DFT results

Task: estimate the DFT-HSE06 result for C on Si's site next to S on Si's site in diamond cubic Si (Fd-3m) (net spin 1 μB at charge +1 and 0 μB at charge 0) (remark: such values missed their lab check).
Answer: luminescence band width at 0 K for capture of an electron by the defect with charge +1 0.15 eV and full width at half maximum of the emission band at 0 K for hole capture at charge 0 0.15 eV

Task: estimate the DD-r2SCAN result for the (Cl_C + H_i) complex in 4H-SiC (C site with quasi-cubic stacking, spin magnetic moments of 1 μB in the +1 charge state and 0 μB in the 0 charge state, with the 0 state in a metastable atomic configuration) (remark: depends on the cell's size; such values missed their lab check).
Answer: full width at half maximum of the emission band at 0 K for hole capture at charge 0 0.48 eV

Q: What does DD-r2SCAN give for F on O's site next to Ti on Hf's site in monoclinic HfO2 (P21/c) (on the O site with 3 Hf neighbours at a mean 2.08 Å, net spin 1 μB at charge 0 and 2 μB at charge -1) (remark: the host also self-traps holes; such values missed their lab check)?
A: The full width at half maximum of the emission band at 0 K for hole capture at charge -1 is 0.59 eV.